| formula | space group | theory | volume [Å³ per atom] |
|---|---|---|---|
| cubic NaMgBi | F-43m, cubic | r2SCAN | 29.4 |
| monoclinic Mg2ZnO3 | C2/m, monoclinic | BEEF-vdW | 9.9 |
| orthorhombic HfTi2In | Pmmm, orthorhombic | rev-vdW-DF2 | 19.3 |
| trigonal GeBi4Te7 | P-3m1, trigonal | LDA | 31.8 |